| compound | symmetry | method | formation enthalpy [eV/atom] |
|---|---|---|---|
| AcSi2 | P6/mmm, #191 | r2SCAN+rVV10 | -0.60 |
| Li2Mg2Si3Te3Se6 | P1, #1 | DFT-r2SCAN | -0.76 |
| Nb3Ni11TlSb2 | P4/mmm, #123 | DFT-r2SCAN | -0.21 |
| Tl2Hf5N4 | R-3m | DFT-r2SCAN | -1.34 |